Simulation summary

an O vacancy with 2 of its neighboring O swapped for 2 N, near the a-Al2O3/a-SiO2 interface (z = 0.6 Å into amorphous Al2O3, with z = 0 at interface 1) was studied in r2SCAN (remark: one site in one model; the glass itself may hold the carrier; involves a charge at which two N have bonded as N2 or its anion; the defect moves or rebonds away from this site; includes a wider rearrangement of the stack; an unsure charge correction; the same calculation in HSE06 missed its lab check), where its +3/0 CTL referenced to the VBM of amorphous Al2O3 equals 0.80 eV.
a near-interface Ga vacancy, Al2O3 on (110) In0.5Ga0.5As (9.1 Å into In0.5Ga0.5As from interface 2, lower (110) face of In0.5Ga0.5As against Al2O3, site bonded to 4 As) was studied in HSE06 (remark: one site in one model; a metastable level; this method missed its lab check), where its -2/-3 CTL referenced to the VBM of amorphous Al2O3 equals 3.75 eV and its (-2/-3) charge transition level below the CBM of amorphous Al2O3 equals 1.69 eV.
Within HSE06, near-interface N_O in an a-Al2O3/a-InGaZnO4 stack (site with 1 Al, 1 Ga and 1 In neighbors in amorphous InGaZnO4, 0.6 Å away from interface 2) (remark: one site in one model; a metastable level; the glass itself may hold the carrier; includes a wider rearrangement of the stack; not converged with the cell's size; an unsure charge correction; its depth differs with its charge; this method missed its lab check) is found to have a +4/+3 CTL referenced to the VBM of amorphous Al2O3 of 2.43 eV and a (+4/+3) charge transition level below the CBM of amorphous Al2O3 of 3.01 eV.
Within HSE06, an O vacancy near the Al2O3/In-terminated InAs(001) interface (3.2 Å into the amorphous Al2O3 from interface 2, the lower cation-terminated (001) face of InAs against Al2O3, at a site bonded to 3 Al) (remark: one site in one model; one charge is only metastable; includes a wider rearrangement of the stack; a nearby site is lower; a lower state of another sort isn't counted; a lower structure may be missing; this method missed its lab check) is found to have a +2/0 CTL referenced to the VBM of amorphous Al2O3 of 4.02 eV and a (+2/0) charge transition level below the CBM of amorphous Al2O3 of 1.41 eV.
Within HSE06, V_As near the Al2O3/As-terminated GaAs(001) interface (6.5 Å into the GaAs from interface 1, the upper As-terminated (001) face of GaAs against Al2O3, at a site bonded to 4 Ga) (remark: one site in one model; a metastable level; this method missed its lab check) is found to have a +1/0 CTL referenced to the VBM of amorphous Al2O3 of 4.69 eV and a (+1/0) charge transition level below the CBM of amorphous Al2O3 of 0.74 eV.